{"compound": "Al5NbRu6", "space_group": "#71", "method": "r²SCAN", "unscreened plasma frequency [eV]": 4.2, "rms Fermi velocity [×10⁶ m/s]": 0.38, "electron–phonon coupling-weighted log-average phonon energy ħω_log [meV]": 22, "coupling-weighted RMS phonon energy [meV]": 25, "EPC constant λ × second moment of the phonon energy ⟨ω²⟩ [meV²]": 180, "median phonon energy weighted by α²F(ω)/ω [meV]": 21}
{"compound": "Heusler LuCu2In", "space_group": "Fm-3m", "method": "r²SCAN", "unscreened plasma frequency [eV]": 5.3, "rms Fermi velocity [×10⁶ m/s]": 0.73, "electron–phonon coupling-weighted log-average phonon energy ħω_log [meV]": 11, "coupling-weighted RMS phonon energy [meV]": 13, "EPC constant λ × second moment of the phonon energy ⟨ω²⟩ [meV²]": 56, "median phonon energy weighted by α²F(ω)/ω [meV]": 11}
{"compound": "AuRhZn2", "space_group": "#123", "method": "PBEsol + spin-orbit coupling", "ω_p (E ∥ a) [eV]": 4.1, "Drude plasma energy ħω_p in the c direction [eV]": 5.3}
{"compound": "Sr3Ir4Sn4", "space_group": "I-43m", "method": "r²SCAN", "unscreened plasma frequency [eV]": 2.1, "rms Fermi velocity [×10⁶ m/s]": 0.21, "spin-summed Fermi-level DOS [per eV per atom]": 0.90, "electron–phonon mass-enhancement parameter λ": 0.64, "transport electron-phonon coupling constant": 0.65, "phonon energy at 50% of the integrated transport EPC strength λ_tr [meV]": 12}
{"compound": "Np", "space_group": "Pnma", "method": "PBEsol + spin-orbit coupling", "ω_p (E ∥ a) [eV]": 2.0, "plasma frequency along the b axis [eV]": 2.0, "Drude plasma energy ħω_p in the c direction [eV]": 2.1}
{"compound": "InPdSr", "space_group": "#62", "method": "r²SCAN", "ω_p (E ∥ a) [eV]": 3.4, "plasma frequency along the b axis [eV]": 4.9, "Drude plasma energy ħω_p in the c direction [eV]": 3.0}
{"compound": "B6V5", "space_group": "#65", "method": "r²SCAN", "ω_p (E ∥ a) [eV]": 4.3, "plasma frequency along the b axis [eV]": 4.5, "Drude plasma energy ħω_p in the c direction [eV]": 3.7}
{"compound": "SbSnV6", "space_group": "#200", "method": "PBEsol + spin-orbit coupling", "unscreened plasma frequency [eV]": 2.8, "rms Fermi velocity [×10⁶ m/s]": 0.23, "electron–phonon coupling-weighted log-average phonon energy ħω_log [meV]": 18, "coupling-weighted RMS phonon energy [meV]": 23, "EPC constant λ × second moment of the phonon energy ⟨ω²⟩ [meV²]": 320, "median phonon energy weighted by α²F(ω)/ω [meV]": 26}